DFT results

[DFT (PBEsol)] (111) L12 Fe₃Pt surface, 6.4 Å film: N(E) within ~0.2 eV of EF = 1.298 states/eV per atom, maximum site-projected spin moment = 2.798 Bohr magnetons
[DFT-LDA] Zr2AlC MAX phase (space group P63/mmc): N(E) within ~0.2 eV of EF = 0.346 states/eV per atom
[DFT-LDA] (001) tellurium surface (space group Pm3̄m), 19.2 Å film: N(E) within ~0.2 eV of EF = 0.623 states/eV per atom
[DFT-LDA] GeMnPd, (101̄0)-oriented slab, about 10 Å thick: N(E) within ~0.2 eV of EF = 0.527 states/eV per atom, DOS spin polarization near EF = -35.30 %, maximum site-projected spin moment = 3.363 Bohr magnetons